First-principles data

compound & system & theory & remark & result \\
\hline
oxygen-deficient Sc-doped rutile TiO$_2$ (2 Ti-site Sc and 1 O vacancy in 8 f.u.) & lowest arrangement found, (001) film at -2% biaxial strain, space group Imm2, the ideal rutile cell's axes a ≤ b & r²SCAN+rVV10 & not checked against measurements & lattice constant a 4.547 Å; lattice constant b 4.547 Å; lattice constant c 3.100 Å; volume per formula unit 31.99 Å³; largest deviation of a cell angle from 90° 3.5 degrees \\
TiO$_2$:Si (rutile, 1 Si_Ti in 8 f.u.) & (101) film clamped to the lattice of SnO2, space group P1, the ideal rutile cell's axes & DFT-LDA & not checked against measurements & lattice constant a 4.731 Å; lattice constant b 4.724 Å; lattice constant c 2.859 Å; volume per formula unit 31.87 Å³; largest deviation of a cell angle from 90° 4.1 degrees \\
zinc blende Al$_{0.67}$Sc$_{0.33}$N doped with 16.7% Y on the cation sites & stress-free, one quasi-random Al24Sc16Y8N48 cell & r²SCAN & not checked against measurements & lattice constant a 4.682 Å \\
wurtzite-type AlN doped with titanium on 8.33% of the cation sites and carbon on 8.33% of the anion sites & stress-free, one quasi-random Al44Ti4C4N44 cell & HSE & not checked against measurements & lattice constant a 3.138 Å; lattice constant c 4.970 Å \\